crystal & symmetry & system & theory & remark & result & lab value \\
\hline
silanol-terminated SiO2(101) in the α-cristobalite structure, αOH = 4.9 OH/nm² (single silanols only) & - & reaction O-AlMe(OiPr)* + H2O → O-Al(OH)(OiPr)* + CH4 (co-reactant's ligand exchange; following O-H* + AlMe2(OiPr) → O-AlMe(OiPr)* + CH4; the grafted Al is bonded to one O and one OH of the surface), 1.63 nm² cell & transition-state theory on HSE06-D3(BJ)//r2SCAN+rVV10 & r2SCAN+rVV10 missed its lab check on barriers; a lower path may exist & log rate (base 10, s⁻¹ per free site) with the gas at 1 Torr as the initial state, at 100 °C -3.4; log rate (base 10, s⁻¹ per free site) with the gas at 1 Torr as the initial state, at 200 °C -2.3; log rate (base 10, s⁻¹ per free site) with the gas at 1 Torr as the initial state, at 300 °C -1.5; log rate (base 10, s⁻¹ per free site) with the gas at 1 Torr as the initial state, at 400 °C -1.0; log10 k (s⁻¹) for barrier crossing from the adsorbed state, 100 °C -3.3; log10 k (s⁻¹) for barrier crossing from the adsorbed state, 200 °C 0.2 & - \\
TiC(100)-supported Mo_6 cluster (bare support) & - & lowest form found, unreacted with the surface & r2SCAN+rVV10 & this method missed its lab check; the program warned about an electronic state & reaction energy for cluster(N) → cluster(N−1) + isolated adatom, all adsorbed 1.97 eV & - \\
silicon-rich amorphous SiN:H containing 13 at.% hydrogen (modeled as Si52N56H16) & - & one H2O molecule & transition-state theory on r2SCAN+rVV10 & not checked against measurements; the glass is a bond-switching model; for the intact gas, which may also react with the glass; may be too low, as a cell with no path isn't counted; uncertain by an order of magnitude or more; a real film may be far more permeable & log10 of the permeability in mol/(m s Pa) (dilute gas, 200 °C, median from one cell) -61.6; log10 of the permeability in mol/(m s Pa) (dilute gas, 400 °C, median from one cell) -48.2 & - \\
surface reaction SiHN(C(CH3)(NCH3))(CH3)(ads) → SiN(C(CH3)(NCH3))(CH3)(ads) + H(ads) on Rh(111) & - & - & harmonic transition-state theory on RPBE//rev-vdW-DF2 & no saddle, as the path falls straight to the products & log10 of the forward rate constant in s⁻¹ at 200 °C 13.0; log10 of the forward rate constant in s⁻¹ at 300 °C 13.1; log10 of the forward rate constant in s⁻¹ at 400 °C 13.1; log10 kb (s⁻¹ per site, unit coverages) at 300 °C 7.9 & - \\
a C dangling bond (backed by three C, a C on a Si site of the top layer) near the interface of SiO2 on the polar faces of 4H-SiC (model 4) & - & 0.9 Å into the 4H-SiC from interface 1, the Si face, (0001), of 4H-SiC against SiO2, total charge 0, reaction: among the atoms of C• + NH3, a step that breaks Si-N and forms C-N & HISS & one path at one site in one model; a more direct path may be much lower; not checked against measurements & ΔE‡ (forward) 1.04 eV & - \\
NH3 adsorbed on a fluorinated α-Al2O3(0001) surface bearing 5.1 terminal F/nm² and 5.1 bridging F/nm² & - & coverage 0.73 per nm², intact & ωB97M-V//r2SCAN+rVV10 & not checked against measurements; a bond of the surface opens & E_ads (negative for stable adsorption) -1.66 eV & - \\
ruthenium & P63/mmc, no. 194 & free-standing 0.7 nm thick (10-10) film, 6 atomic layers, both faces Ru-terminated and cut 0.78 Å above the next layer, with 8.7 N atoms/nm² adsorbed in an ordered layer on the top face & RPBE on rescaled r2SCAN geometries & not checked against measurements & surface binding energy per adsorbed N atom with respect to ½ N2 (negative if favourable, not ZPE-corrected) -0.08 eV & - \\
a single Mo adatom on bare NiSi(010), in the setting Pnma, whose b is the shortest axis & - & - & r2SCAN+rVV10 & the thin slab distorts; the surface is metastable, as it has a lower form & nearest-neighbour distance to Si at the saddle point for the most facile hop 2.38 Å; zTS − z_top(clean) for the lowest-barrier hop 1.52 Å; Bader charge at the transition state for the most favourable hop 0.29 e; absolute value of the Hirshfeld-projected spin moment on the adatom, easiest-hop TS 3.14 μB & - \\
reaction Cu(hfac)2* → Cu(hfac)* + hfac* on Al-terminated θ-CuAl2(001) & - & hfac: hexafluoroacetylacetonate & rev-vdW-DF2 & this method missed its lab check; it probably has a faster way to split & forward barrier Ea,fwd, referenced to the adsorbed reactant 0.36 eV; transition-state energy relative to the gas-phase reactant -5.80 eV & - \\
oxygen vacancy near the a-HfO2/a-Al2O3 interface & - & 0.9 Å into the amorphous Al2O3 from interface 1, total charge +2, reaction: H in the O vacancy + H on a nearby anion → the vacancy + H2 & HISS + transition-state theory with a kT/h prefactor & one path at one site in one model; the reactants have a lower arrangement; not checked against measurements & log10 of the ZPE-corrected forward rate constant in s⁻¹ at 125 °C 10.5; log10 of the ZPE-corrected forward rate constant in s⁻¹ at 400 °C 11.7 & - \\
GaAs (F-43m) with a substitutional magnesium concentration of 1.4×10²¹ cm⁻³ (6.25% of the gallium sublattice) & - & periodic array of neutral dopants, at the undoped r2SCAN lattice, no spin-orbit coupling & TASK on r2SCAN geometries & not checked against measurements & L-valley energy relative to the conduction band minimum in the undoped host 0.340 eV; L-valley energy relative to the conduction band edge (doped minus undoped) -0.048 eV & - \\
Si(111), each top Si atom capped by one Cl, after adsorption of 6.9 Cl nm⁻² & - & reaction 1/2 Cl2(g) → Cl(surface), 1.15 nm² cell & rev-vdW-DF2//r2SCAN+rVV10 & r2SCAN+rVV10 missed its lab check on metals; a rebuilt layer, which a real surface needn't reach & mean energy change of the reaction on going from zero to this coverage -1.15 eV; mean energy change of the reaction on going from 5.2 nm⁻² to this coverage -1.40 eV & - \\
clean (110)-oriented RuO2 surface & - & surface O atom (bonded to 3 Ru; 1.2 Å below the surface's top heavy atom; one of 12 alike) & r2SCAN on r2SCAN+rVV10 geometries & - & ground-state q_Bader(O) -0.87 e; net Bader charge of the core-ionized oxygen atom, core-hole charge included -0.64 e & - \\
InGaZnO4 with an amorphous structure & - & O atom (bonded to 4 In; 3.07 Å from the defect) at an O vacancy (charge 0; the missing O was bonded to 1 In, 1 Ga and 2 Zn; nearest metals In at 1.7 Å, Ga at 1.7 Å, Zn at 2.4 Å, Zn at 2.8 Å and In at 3.6 Å) & r²SCAN & such values missed their lab check; a learned potential made the glass & oxygen-17 quadrupolar coupling C_Q -2.29 MHz; η (EFG) 0.68 & - \\
thermal ALD of MoSi2 on Si-terminated tetragonal MoSi2(112) using MoCl4 and then SiH4 & - & doses: 10 Pa for 2 s then 100 Pa for 10 s, with 5 s purges & a mean-field microkinetic model on RPBE//rev-vdW-DF2 (worse than guessing on published processes) & this model missed its lab check; some by-products' volatility is assumed; saturation is unsure, as dense layers rebuild the surface; no growth of MoSi2; that may be false, as this functional puts deposition too far uphill & net Mo deposition per ALD cycle at 300 °C -0.019 atoms/nm²; net Si deposition per ALD cycle at 300 °C -0.038 atoms/nm²; net Mo deposition per ALD cycle at 400 °C -0.10 atoms/nm²; net Si deposition per ALD cycle at 400 °C -0.21 atoms/nm² & - \\
TiO2/SnO2 superlattice (rutile phase, (100) stacking) & - & 1 and 3 cation planes in turn, stress-free, space group P2, the ideal rutile cell's axes & LDA & not checked against measurements & a-axis lattice constant 4.689 Å; cell parameter along the b axis 4.689 Å; lattice constant c 3.129 Å; Vf.u. 34.40 Å³; maximum angular distortion of the unit cell from 90° 0.3 degrees & - \\
gas-phase formation of GeCl3SiHCl2 and HCl from GeCl4 and SiH2Cl2 by silylation & - & - & r2SCAN-D4//ωB97X-D3(BJ) & not checked against measurements & singlet TS enthalpy relative to isolated reactants (T = 298 K) 224.7 kJ/mol & - \\
amorphous Ta2O5 with 4.7 OH/nm² & - & reaction Ru(C6H6)(chd) → Ru(C6H6)* + chd (Ru(C6H6)(chd) = (benzene)(1,3-cyclohexadiene)ruthenium), 1.27 nm² cell & HSE06-D3(BJ)//r2SCAN+rVV10 & r2SCAN+rVV10 missed its lab check on barriers; a lower path may exist; one patch of a glass that a learned potential made; the saddle may be that of another motion; the slab has a lower form & reaction barrier from the adsorbed state 2.46 eV; ΔE‡ relative to the separated reactants 0.97 eV & - \\
gaseous SnMe3(OiPr)⁻ & - & doublet, anion of: isopropoxotrimethyltin & ωB97X-D3(BJ) & the ion is at best metastable & net Hirshfeld charge on the Sn atom 0.30 e; least positive Hirshfeld charge on one methyl ligand -0.30 e; most positive sum of stockholder (Hirshfeld) atomic charges over one methyl ligand -0.25 e; Hirshfeld charge on the isopropoxide ligand -0.50 e; Hirshfeld spin population on the Sn atom 0.53; minimum Hirshfeld spin population of an individual coordinated methyl group 0.02 & - \\
gas-phase reaction SF4 → SF3 + F & - & - & a collision-limit estimate on ωB97M-V//PBE0-D3(BJ) & not checked against measurements & log10 of the upper limit to the high-pressure-limit rate constant (s⁻¹) at 200 °C -25.4; log10 of the upper limit to the high-pressure-limit rate constant (s⁻¹) at 300 °C -17.7; log10 of the upper limit to the high-pressure-limit rate constant (s⁻¹) at 400 °C -12.4 & - \\
pentatitanium trisilicide & P63/mcm, no. 193 & - & rev-vdW-DF2 & - & formation energy from the elements -0.8 eV/atom & formation enthalpy = -580.3 kJ/mol, or -0.7518 eV/atom (298 K) \\
bare monoclinic WO3(001) & - & ligand transfer O* + SOCl2 → O-SOCl* + Cl*, which hands Cl to a top W atom (originally bonded to 5 O), 1.08 nm² cell & RPBE//r2SCAN+rVV10 & not checked against measurements; other bonds change too & E(product) − E(separated reactants) 1.15 eV & - \\
an O vacancy with added N near the interface of amorphous Al2O3 on amorphous InGaZnO4 & - & 6.4 Å into the amorphous InGaZnO4 from interface 1 & HSE & one site in one model; the defect moves or rebonds away from this site; a lower structure may be missing; includes a wider rearrangement of the stack; not checked against measurements & dissociation energy for release of a free N atom, defect charge q = +2 in both initial and final states 2.70 eV; E_bind of N (isolated-atom reference, positive = stable against loss of the atom), EF at mid-gap of amorphous InGaZnO4 3.44 eV & - \\
gas-phase dissociative electron attachment e⁻ + GeH3Ph → GeH2Ph + H⁻ & - & - & PBE0-D3(BJ)//ωB97X-D3(BJ) & not checked against measurements & 0 K thermochemical threshold energy 2.78 eV & - \\
beta-Si3N4 & P63/m & Au on Si's site, charge -1, atom: Au with 4 N at 1.97 to 2.22 Å, part of the defect & r2SCAN ΔSCF & such values missed their lab check, which had only other elements; the ground state's spin is unsure; the frozen core may make Au's shifts too large; less sure, as charge may have moved towards the hole & Au 4f core-level shift with respect to Au_Si in the -3 charge state 2.57 eV; core-hole screening contribution to the Au 4f binding-energy shift with respect to substitutional Au_Si with charge -3 -0.56 eV & - \\
the aqueous cleavage of the Si-N bond of Si(NH2)3-N(SiH3)2 (a cluster model of silicon nitride) by HF2⁻ with NH4⁺ & - & 3 further explicit waters, etchant at 1 mol/L, its parts already together, associative path & ωB97M-V/SMD//B3LYP-D4 & this method missed its lab check; the change with temperature is unreliable; probably overstates the barrier, as another protonated group would leave first; a lower path may exist; ωB97M-V's Si-N barriers are far below those from measured etch rates & free energy of activation ΔG_act (80 °C, max. rise from reactants or any prior minimum, even off-path) 102.8 kJ/mol; decadic logarithm of the Eyring–Polanyi rate per bond in s⁻¹ at 80 °C with the pre-formed etchant complex at 1 mol dm⁻³ -2.3 & - \\
pair of neutral Cr and In atoms in vacuum & - & lowest electronic state found, relative to the separate atoms & scalar-relativistic ωB97M-V & not checked against measurements & interatomic potential at 2 Å 2.330 eV; interatomic potential at 2.2 Å 0.312 eV; interatomic potential at 2.4 Å -0.642 eV; interatomic potential at 2.6 Å -1.039 eV & - \\
the gas-phase dissociation IrCp(CO)(CNMe) → IrCp(CNMe) + CO & - & CNMe: methyl isocyanide & ωB97M-V//ωB97X-D3(BJ) & not checked against measurements; far from the other functionals; a ground state's spin is unsure & BDE at 0 K 2.82 eV & - \\
H2O2 adsorbed on a freestanding graphene sheet & - & coverage 0.77 per nm², intact & rev-vdW-DF2//r2SCAN+rVV10 & - & E_ads (negative for stable adsorption) -0.18 eV & - \\
single Cu atom on freestanding 1H-phase WS2 monolayer with two S vacancies on opposite faces at nearest sites & - & - & RPBE on r2SCAN+rVV10 geometries & not checked against measurements & through-plane migration barrier across the sheet from the landing site 3.93 eV & - \\
W (110), bare & - & reaction Hf(NMe2)4 → Hf(NMe2)3* + NMe2* (Hf(NMe2)4 = tetrakis(dimethylamido)hafnium) at a full inhibitor layer of pyrrole (bound by pyrrole → C4H4N* + ½ H2; 4.7 per nm²), less one molecule per cell,, 1.48 nm² cell, gas at 10 Pa & transition-state theory on r2SCAN+rVV10 & not checked against measurements; the product can fall back, so it assumes a further step that takes 1 s; with estimated vibrations & base-10 logarithm of the per-site net rate in s⁻¹ at 150 °C, assuming no competing reactions -19.5; base-10 logarithm of the per-site net rate in s⁻¹ at 250 °C, assuming no competing reactions -19.6; base-10 logarithm of the per-site net rate in s⁻¹ at 350 °C, assuming no competing reactions -19.6 & - \\
Mo-substitutional Ta in freestanding ML 2H-MoSe2 & - & - & rev-vdW-DF2 & - & q at EF = E_VBM + Eg/2 -1 e & - \\